{"formula": "bare Ir(111)", "case": "surface Ir atom (bonded to 9 Ir, and to O of the adsorbate; 0.1 Å above the adsorbate-free surface's top heavy atom; one of 3 alike) beside intact adsorbed Ti(OMe)4, coverage 0.98 per nm²", "xc": "r2SCAN+rVV10", "smallest bond length d(Ir–Ir) [Å]": 2.70, "maximum Ir–Ir bond length [Å]": 2.78, "d(Ir–O_ads) [Å]": 2.13}